Calculated properties

formula & symmetry & case & theory & remark & result \\
\hline
Ge(111), with one Br on each top Ge atom & - & etch step (*Ge)3GeBr + Cl2(g) → (*Ge)2GeBrCl + *GeCl (Cl2 breaking the Ge-Ge back bond), 1.25 nm² cell & rev-vdW-DF2//r²SCAN+rVV10 & not checked against measurements; an adsorbed atom ends beneath the surface & reaction energy (from the separated reactants to the product, at the best site found) 0.72 eV \\
Ga-site vacancy near the interface of Al$_2$O$_3$ on GaAs(001) terminated by Ga & - & 3.2 Å into the GaAs from interface 1, the upper cation-terminated (001) face of GaAs against Al2O3, at a site bonded to 4 As & TASK & one site in one model; includes a wider rearrangement of the stack; not converged with the cell's size; the same calculation in HSE06 missed its lab check & effective correlation energy U (charge -1) 0.19 eV; effective correlation energy U (charge -2) -0.08 eV \\
complex formation in water (C$_3$H$_4$O$_4$ + [Ge(C$_3$H$_2$O$_4$)(OH)$_4$]²⁻ → [Ge(C$_3$H$_2$O$_4$)$_2$(OH)$_2$]²⁻ + 2 H$_2$O) & - & ligand, in any protonation state: malonate & r²SCAN-D4/SMD//B3LYP-D4 with 12 explicit outer waters & not checked against measurements, and ωB97M-V/SMD's mean absolute error on binding constants is 2.5 log units; a species often fell apart among outer waters & log10 of the equilibrium constant at 25 °C 8.7 \\
IrSi & No. 62 & solute Be atoms, rich limits set by the pure elements or spontaneous vacancies, ignoring other compounds & PBEsol on r²SCAN geometries & not checked against measurements & equilibrium activation energy of diffusion as an interstitial, from its most stable site (Ir-rich) 1.87 eV; equilibrium activation energy of diffusion as an interstitial, from its most stable site (Si-rich) 1.99 eV \\
zinc blende InP & No. 216 & V$_{P}$–N$_{P}$ complex, charge -1 & r2SCAN & such values missed their lab check, which had only other elements; one k-point can split like atoms by about 0.3 eV & initial-state P 2p binding-energy shift from the perfect crystal (one atom 6.3 Å from the defect's centre) -0.35 eV; initial-state In 3d binding-energy shift from the perfect crystal (one atom 6.9 Å from the defect's centre) -0.32 eV \\
zinc and zirconium co-doped Al$_{0.75}$Sc$_{0.25}$N, rocksalt phase, at 2.08% and 2.08% of the cation sites, respectively & - & stress-free, one quasi-random Al34Sc12ZrZnN48 cell & r²SCAN+rVV10 & this method missed its lab check & energy relative to the wurtzite phase 165.5 meV per formula unit \\
initially bare monoclinic ZrO$_2$ ($\bar{1}$11) surface at a HBr coverage of 10.5 nm⁻² & - & 1.33 nm² cell & r²SCAN+rVV10 & a rebuilt layer, which a real surface needn't reach & highest occupied level of the slab's upper half (relative to vacuum) -6.14 eV; lowest unoccupied level of the slab's upper half (relative to vacuum) -3.61 eV \\
wurtzite AlN & P63mc & Fe on Al's site, charge -1, spin 2, about Cs symmetry, nucleus: Al with 4 N at 1.84 to 1.91 Å, 3.11 Å from the atom with the most spin, mean of 2 alike & DD-PBE0 on HSE06 geometries & - & quadrupole coupling eQVzz/h of ²⁷Al -4.48 MHz; net spin on the atom (in its Voronoi cell) 0.009 electrons \\
(2×1)-reconstructed Si(100) surface with each dimer capped by one NH$_2$ and one H and all NH$_2$ on the same side of the row & - & band of the rock of NH2 bonded to Si (4 modes per cell) at the reacting site before the step N-H* + HfCl4 → N-HfCl3* + HCl, 1.2 nm² cell & PBEsol & not checked against measurements & infrared intensity (per cell, field normal to the surface) 0.0 km/mol \\
rhombohedral YOF & R-3m & Ba on Y's site & r2SCAN & - & Bader charge of the Ba atom (defect charge +1) 1.61 e; Bader charge of the Ba atom (defect charge -1) 1.58 e \\
pseudomorphic Al$_{0.25}$Ga$_{0.75}$N layer on a GaN(0001) substrate & - & N atom (bonded to 4 Ga at 1.93 to 1.97 Å; 3.2 Å from the defect's centre; 6.1 Å into the GaN from the interface at the N face (000-1) of GaN) at an N vacancy (charge +1; 6.2 Å into the GaN from the interface at the N face (000-1) of GaN) in a stack & PBEsol ΔSCF on HSE06 geometries & atoms' shifts narrowly missed their lab check; one small model of the interface; the alloy is an ordered stand-in & core-level N 1s binding-energy shift (relative to the same atom without the defect) 0.36 eV; initial-state part of the N 1s shift (relative to the same atom without the defect) 0.45 eV; final-state (screening) part of the N 1s shift (relative to the same atom without the defect) -0.09 eV \\
polar orthorhombic (Pca21) Hf0.5Zr0.5O2 with Sr on 3.12% of the cation sites and W on 3.12% of the cation sites & - & stress-free, one quasi-random Hf15Zr15SrWO64 cell, single domain, axis 1 the long one and 3 along the polarization as counted from fluorite & HSE06 & not checked against measurements & elastic constant C44 89 GPa; elastic constant C55 74 GPa; elastic constant C66 118 GPa \\
wurtzite GaN & - & F$_{i}$–Mn$_{Ga}$ complex, charge +2, spin 1/2, about Cs symmetry, nucleus: Mn with 4 N at 1.56 to 1.90 Å, part of the defect and with the most spin & HSE06 & may be spin-contaminated & net spin on the atom (in its Voronoi cell) 1.722 electrons; net s spin on the atom (in its PAW sphere) 0.016 electrons; net p spin on the atom (in its PAW sphere) 0.007 electrons; net d spin on the atom (in its PAW sphere) 1.666 electrons \\
amorphous 3:1:1 indium-gallium-zinc oxide & - & O atom (bonded to 3 In and 1 Zn; 2.57 Å from the defect) at an O vacancy holding one H (charge -1; as H on metal; the missing O was bonded to 2 In and 2 Zn; nearest metals Zn at 1.8 Å, Zn at 1.9 Å, In at 2.1 Å, In at 2.6 Å and Zn at 3.7 Å) & LAK on r²SCAN geometries & such values missed their lab check; a learned potential made the glass; it may ionize in a larger cell; metals trap two of the electrons, and in HSE06 such forms are almost never as stable as charge +1 & quadrupole coupling C_Q of ¹⁷O 1.90 MHz \\
the gas-phase protolysis NbBr5 + (CH3)3CNH2 → Nb((CH3)3CNH)Br4 + HBr & - & - & ωB97X-D3(BJ) & - & activation entropy at 298 K and 1 bar (from separated reactants, singlet path) -182.0 J/(mol K); zero-point contribution to the activation enthalpy (from separated reactants, singlet path) -11.3 kJ/mol \\
Ir(111)-(2×2)-O (θ = 1/4, fcc sites) & - & surface Ir atom (bonded to 9 Ir, and to Cl of the adsorbate; 1.2 Å below the adsorbate-free surface's top heavy atom; one of 2 alike) beside intact adsorbed WOCl4, coverage 0.98 per nm² & r²SCAN on r²SCAN+rVV10 geometries & partly dissociated, with a bond stretched by over 18%; at best metastable, as a reacted form is lower; a bond of the surface opens & Bader charge of Ir (ground state) 0.12 e; Bader charge of Ir (with the core hole, counting its charge) -0.05 e; range of the initial-state Ir 4f7/2 shifts over the like atoms (highest less lowest) 0.18 eV \\